[transition-state theory on r2SCAN+rVV10] F-terminated amorphous HfO2 (6.7 F nm⁻²), bis(ethylcyclopentadienyl)ruthenium adsorbed on a full inhibitor layer of aniline (bound by aniline → aniline*; 3.3 per nm²), less one molecule per cell,, supercell area of 1.19 nm² (remark: not checked against measurements; one patch of a glass that a learned potential made; the slab has a lower form; with estimated vibrations): Arrhenius desorption activation energy of the intact molecule at 250 °C = 0.98 eV, log10 of the attempt frequency for molecular desorption in s⁻¹ at 250 °C = 18.2, log10 of the first-order rate constant for molecular desorption in s⁻¹ at 150 °C = 6.5, log10 of the first-order rate constant for molecular desorption in s⁻¹ at 250 °C = 8.8, log10 of the first-order rate constant for molecular desorption in s⁻¹ at 350 °C = 10.3